Computed values

| Compound | Case | Functional | ⁶⁹Ga quadrupolar coupling constant CQ [MHz] | Atomic spin population (Voronoi partitioning) [electrons] |
|---|---|---|---|---|
| gallium(III) nitride | Co at an interstitial site, charge +2, spin 3/2, about C3v symmetry, nucleus: Ga with 4 N at 1.93 to 2.00 Å, 4.04 Å from the atom with the most spin, mean of 3 alike | PBEsol on HSE06 geometries | 15.0 | 0.007 |